Mg2STe (Cm, no. 8), (010) facet, d_slab = 8.7 Å / GGA-PBE / CBM depth below vacuum 3.30 eV
InTe (R3m), sheet, 3 layers / LAK (remark: doubtful) / CBM depth below vacuum 3.81 eV
PbGeO4 (Cmmm), (010) surface, 10.3 Å film / GGA-PBE / CBM depth below vacuum 7.04 eV
rutile TiO2 (P42/mnm), (001) surface, 7.4 Å film / revTPSS / CBM depth below vacuum 3.92 eV; vs measured: TiO2 (rutile, P42/mnm): electron affinity = 4 eV (single crystal, derived from Au barrier height, assuming effective mass 9 m0, Au Schottky barrier)
MgHg2Te3 (I-4m2, no. 119), (100) facet, d_slab = 9.2 Å / PBE+D3(BJ) / CBM depth below vacuum 4.17 eV
GeSb2Se4 (R3m, no. 160), free-standing 2D crystal, 1L / rev-vdW-DF2 (remark: doubtful) / CBM depth below vacuum 4.97 eV
2H-SiC (P63mc, no. 186), (11-20) facet, 6.2 Å thick hydrogen-passivated film / BLYP+D3 / CBM depth below vacuum 1.45 eV
AlN (Fm-3m), (001) surface, 4.0 Å film / GGA-PBE / CBM depth below vacuum 1.75 eV; vs measured: AlN (P63mc): electron affinity = 1.9 eV
2H-WSSe, free-standing 2D crystal, thickness of 3 layers / HSE (remark: doubtful) / CBM depth below vacuum 3.15 eV
ScGaS3 (P3m1, no. 156), free-standing 2D crystal, 1L / HSE (remark: doubtful) / CBM depth below vacuum 3.50 eV
Si2N2O (Cmc21, no. 36), (110) facet, d_slab = 4.7 Å / GGA-PBEsol / CBM depth below vacuum 3.43 eV
GaS (R-3m), sheet, 2 layers / DFT-LDA / CBM depth below vacuum 4.01 eV
SnSiO4 (Pmn21, no. 31), (100) facet, d_slab = 7.5 Å / HSE06+D3(BJ) (remark: doubtful: the cell's symmetry or starting geometry may have kept it from a lower structure) / CBM depth below vacuum 5.77 eV
Pb4SnSe5 (I4/mmm, no. 139), (100) facet, d_slab = 8.5 Å / DFT-LDA / CBM depth below vacuum 3.99 eV
α-cristobalite SiO2, (001) facet, d_slab = 5.3 Å / GGA-PBEsol / CBM depth below vacuum 4.31 eV; vs measured: SiO2 (amorphous): electron affinity = 0.9 eV (300 K, approximate)
ZrGeTe4 (Cmc21, no. 36), (110) facet, d_slab = 11.5 Å / GGA-PBE / CBM depth below vacuum 4.25 eV
W2MoS3Se3 (Cm, no. 8), free-standing 2D crystal, 1L / rev-vdW-DF2 (remark: doubtful) / CBM depth below vacuum 4.05 eV
InScAl2O6 (P21/c, no. 14), (001) facet, d_slab = 10.3 Å / PBEsol0 / CBM depth below vacuum 4.54 eV
YSc2InN4 (I-4m2, no. 119), (100) facet, d_slab = 11.5 Å / GGA-PBEsol / CBM depth below vacuum 2.77 eV
Ge2BiSbTe5 (Cm, no. 8), (010) facet, d_slab = 12.3 Å / GGA-PBEsol / CBM depth below vacuum 4.08 eV
BN (P-6m2, no. 187), free-standing 2D crystal, 1L / HSE / CBM depth below vacuum 0.95 eV; vs measured: BN (cubic, F-43m): electron affinity = -0.3 eV
rutile SnO2 (P42/mnm), (110) surface, 10.2 Å film / GGA-PBE / CBM depth below vacuum 6.53 eV; vs measured: SnO2 (P42/mnm): electron affinity = 4.9 eV
Mg2Sb2SeS5, free-standing 2D crystal / r²SCAN (remark: doubtful) / CBM depth below vacuum 4.94 eV
BiSbSeTe2 (C2/m, no. 12), free-standing 2D crystal, 1L / r2SCAN+D3(BJ) / CBM depth below vacuum 4.35 eV
Ga3Al2Sb5 (Imm2, no. 44), (100) facet, d_slab = 8.7 Å / r²SCAN / CBM depth below vacuum 3.95 eV
In2AlP2Sb (Imm2), (010) surface, 4.3 Å film / DFT-LDA / CBM depth below vacuum 3.79 eV
Si (C2/m, no. 12), (001) facet, 17.4 Å thick hydrogen-passivated film / GGA-PBEsol / CBM depth below vacuum 3.95 eV
tetragonal SiS2, (110) facet, d_slab = 7.6 Å / HSE / CBM depth below vacuum 4.12 eV
corundum-type In2O3 (R-3c), (0001) surface, 9.8 Å film / DFT-LDA / CBM depth below vacuum 5.68 eV; vs measured: In2O3 (Ia-3): electron affinity = 4.5 eV
SnPtS2Se2 (Pm, no. 6), free-standing 2D crystal, 1L / HSE06@PBE (remark: doubtful) / CBM depth below vacuum 4.79 eV
YSc2N3 (C2/m, no. 12), (010) facet, d_slab = 9.9 Å / r²SCAN / CBM depth below vacuum 2.01 eV
AlSb (F-43m, no. 216), (110) facet, d_slab = 8.7 Å / GGA-PBEsol / CBM depth below vacuum 4.24 eV; vs measured: electron affinity = 3.6 eV (single crystal, (110) face, 300 K)